Calculated properties

r2SCAN+rVV10 predicts that AgAlSTe (space group Cc) has a κ$_{lat}$ along the a axis at 300 K from the phonon Boltzmann equation in r2SCAN of 1.07 W/m-K, a b-axis lattice thermal conductivity at 300 K from the Boltzmann transport equation with r2SCAN of 0.88 W/m-K, a lattice thermal conductivity κ$_{L}$ in the c direction at 300 K from the phonon BTE with the r2SCAN functional of 1.30 W/m-K, a phonon mean free path at which the normalized cumulative κ$_{L}$ reaches 0.5 (BTE with r2SCAN, T = 300 K) of 19.8 nm, a lattice contribution to the thermal conductivity at 300 K (directional average, single isotope per element, r2SCAN + BTE) of 1.07 W/m-K and a 4-phonon to total scattering rate ratio for heat-carrying modes (phonon BTE, r2SCAN, 300 K) of 21.1 %.

DFT-r2SCAN predicts that AsPO5 (space group P212121) has a formation energy of -1.74 eV/atom.

DFT-r2SCAN gives C$_{2}$TaV (10$\bar{1}$4) (space group R$\bar{3}$m) a work function φ of 3.91 eV.

DFT-r2SCAN predicts that O$_{4}$PbSn (space group P3$_{1}$21) has a mean atomic volume of 16.5 Å3/atom.